Simulation summary

formula & space group & case & functional & remark & ²⁵Mg principal hyperfine coupling constant of smallest magnitude [MHz] & ²⁵Mg principal hyperfine coupling constant of intermediate magnitude [MHz] & principal value of A(²⁵Mg) with the greatest magnitude [MHz] \\
\hline
MgO & Fm-3m, no. 225 & zirconium-for-magnesium substitution, charge +1, spin 1/2, about D4h symmetry, nucleus: Mg with 6 O at 2.07 to 2.14 Å, 3.02 Å from the atom with the most spin, mean of 4 alike & HSE06 & the isotropic part lacks core polarization & 0.31 & 0.82 & 0.83 \\